First-principles data

Crystal, Symmetry, Method, "Absorption cross section per particle volume (C_abs/V) for a small sphere immersed in water, 400 to 700 nm [μm²/μm³]", "Absorption cross section per particle volume (C_abs/V) for a small sphere immersed in water, 700 to 1350 nm [μm²/μm³]"
SrCa5Bi6, P2/m, r2SCAN+rVV10, 21, 6.4
LaMgPd5P2, P4/mmm, DFT-r2SCAN, 19, 3.8
PdAu3Al, "C2/m, monoclinic", DFT-r2SCAN, 23, 3.0
Ca3AlO, "Pm-3m, cubic", DFT-r2SCAN, 14, 16
SrFe2Rh3, "P6/mmm, hexagonal", DFT-r2SCAN, 13, 3.7
Ba2Pt3Si5, Ibam, DFT-r2SCAN, 19, 6.8
ScMg2Ga3, "P4/mmm, tetragonal", DFT-r2SCAN, 11, 3.0
Ti2PdPtCu2In2, "P-4m2, tetragonal", DFT-r2SCAN, 12, 5.2
Mg2ZnGa, P4/mmm, DFT-r2SCAN, 10, 0.84
Zr3ZnAl3Ge2, "P-62m, hexagonal", DFT-r2SCAN, 9.1, 3.9
HfZrTa2Sn2, "I4mm, tetragonal", DFT-r2SCAN, 15, 5.2
ordered Cu2Sn0.5Ge0.5, "Cmcm, orthorhombic", DFT-r2SCAN, 17, 2.4
C15 HoRh2, -, DFT-r2SCAN, 13, 3.0
Y3Ni2Zn4, C2/m, DFT-r2SCAN, 25, 4.8
La3SeS3, "R-3, rhombohedral", r2SCAN+rVV10, 4.2, 9.8
Y4Sb2PTe, "P2/m, monoclinic", r2SCAN+rVV10, 11, 6.4
Ti2GeN, "R-3m, rhombohedral", DFT-r2SCAN, 17, 6.1
CaY2Pd, P4/mmm, DFT-r2SCAN, 42, 7.1
AcNiGa2, "Cmmm, orthorhombic", DFT-r2SCAN, 18, 6.1
TaSeS2, "Pnma, orthorhombic", DFT-r2SCAN, 19, 5.7
LaRhAuAl2, P4/nmm, DFT-r2SCAN, 20, 5.3
La2Mg3Pd2Al, "Cm, monoclinic", DFT-r2SCAN, 19, 5.3
LaNiRhSnAs, "P4/nmm, tetragonal", DFT-r2SCAN, 21, 8.4
Ca3Ni2Si4, C2/m, DFT-r2SCAN, 19, 8.6